Task: estimate the PBEsol result for polar o-HfO₂ co-doped on the cation sublattice with Sc (3.12%) and V (3.12%) (stress-free, one quasi-random Hf30ScVO64 cell, single domain, axis 1 the long one and 3 along the polarization as counted from fluorite) (remark: not checked against measurements).
Answer: piezoelectric coefficient d33 -1.7 pm/V, piezoelectric coefficient d31 -5.9 pm/V, piezoelectric coefficient d32 -2.2 pm/V, piezoelectric coefficient d15 -4.2 pm/V, piezoelectric coefficient d24 7.8 pm/V and d33,f of a substrate-clamped film along the c axis -3.93 pm/V

Task: estimate the r2SCAN+rVV10 result for o-HfO₂ (Pca2_1) anion-doped with Se on 3.12% of the anion sublattice (stress-free, Hf32O62Se2 cell, single domain, axis 1 the long one and 3 along the polarization as counted from fluorite) (remark: not checked against measurements).
Answer: piezoelectric coefficient d33 -3.1 pm/V, piezoelectric coefficient d31 -0.6 pm/V, piezoelectric coefficient d32 -4.0 pm/V, piezoelectric coefficient d15 -2.3 pm/V, piezoelectric coefficient d24 9.3 pm/V and d33,f of a substrate-clamped film along the c axis -4.74 pm/V